Computed values

a-In–Ga–Zn–O with cation ratio In:Ga:Zn = 2:1:1, O atom (bonded to 1 In, 1 Ga and 2 Zn; 2.82 Å from the defect) at interstitial H (charge -1; as a hydroxyl; nearest metals Zn at 2.5 Å, Zn at 2.6 Å, Ga at 2.7 Å, In at 2.8 Å and Ga at 3.0 Å) by LAK on r2SCAN geometries (remark: such values missed their lab check; a learned potential made the glass; the structure isn't a minimum in HSE06; metals trap two of the electrons, and in HSE06 such forms are almost never as stable as charge +1; includes a lasting rearrangement of the glass) => ¹⁷O NMR quadrupolar coupling parameter C_Q 2.96 MHz
pristine p(2×2)-reconstructed Si(100) with buckled dimers, Cl atom (bonded to Si of the surface) of reacted SiMe2Cl2 (split into C2H6ClSi (on Si) and Cl (on Si)), surface concentration Γ = 0.85 nm⁻² by r2SCAN ΔSCF on r2SCAN+rVV10 geometries (remark: its lab check passed, but had no case like this; other products may be lower) => Cl 2p3/2 binding energy (referenced to the vacuum level of the adsorbate-free surface, calibrated to one measured line) 204.11 eV
TiNiSi-type RuScSi, monocrystalline with (011) top facet, current flow in the plane of that facet and normal to [100], zero surface specularity by r2SCAN + a Boltzmann size-effect model (remark: not checked against measurements; its bulk resistivity comes from a calculation that missed its lab check) => resistivity of a 5 nm wide square wire at 295 K 83.8 μΩ·cm, resistivity of a 10 nm wide square wire at 295 K 72.6 μΩ·cm, resistivity of a 20 nm wide square wire at 295 K 67.3 μΩ·cm
amorphous InGaZnO4 (cooled at 3 K/ps), Zn atom (with a share of the trapped electrons; neighbours O at 1.98, 1.99 and 2.05 Å; nearest metal Ga at 2.51 Å; 1.45 Å from the defect) at an O vacancy (charge 0; the missing O was bonded to 2 Ga and 1 Zn; nearest metals Ga at 1.4 Å, Zn at 1.4 Å, Ga at 2.1 Å, Zn at 3.5 Å and Zn at 3.6 Å) by HSE06 on r2SCAN geometries (remark: such values missed their lab check; a learned potential made the glass) => ⁶⁷Zn quadrupole coupling constant (C_Q) -13.2 MHz, EFG tensor asymmetry 0.54
Ru (0001), bare, reaction Ru(tmm)(CO)3 → Ru(tmm)(CO)2* + CO* (Ru(tmm)(CO)3 = tricarbonyl(trimethylenemethane)ruthenium) at a full inhibitor layer of hexanethiol (bound by HexSH → C6H13S* + ½ H2; 5.7 per nm²), less one molecule per cell,, 1.57 nm² supercell by rev-vdW-DF2//r2SCAN+rVV10 (remark: not checked against measurements; the inhibitors move aside, over an unknown barrier; the top may be a constrained point on the way into the layer) => transition-state energy relative to the separated reactants 0.95 eV, TS energy on the inhibited surface relative to that on the uninhibited surface, each at its best site 4.28 eV
the gas-phase protolysis Zn(CH3)2 + HI → Zn(CH3)I + CH4 by transition-state theory with Eckart tunneling on PW6B95-D3(BJ)//ωB97X-D3(BJ) (remark: the same calculation in ωB97M-V missed its lab check on rates) => log10 k at 100 °C (high-pressure limit, k in cm³ molecule⁻¹ s⁻¹) -16.5, log10 k at 200 °C (high-pressure limit, k in cm³ molecule⁻¹ s⁻¹) -15.7, log10 k at 300 °C (high-pressure limit, k in cm³ molecule⁻¹ s⁻¹) -15.1, log10 k at 400 °C (high-pressure limit, k in cm³ molecule⁻¹ s⁻¹) -14.7
β-silicon nitride, Hf substituting for Si, spin-polarized, total moment 0 μB at charge state 0 and 1 μB at charge state -1 by HISS (remark: such barriers missed their lab check, and real ones can be far lower) => classical electron capture barrier at charge 0 from the configuration coordinate diagram 0.07 eV, Marcus barrier for electron capture in charge state 0 0.02 eV
the reaction C6H6* → cyclo[CCHCHCHCHCH]* + H* on Si-terminated Mo3Si(110) by rev-vdW-DF2 (remark: not checked against measurements) => reaction energy with each species adsorbed separately 0.20 eV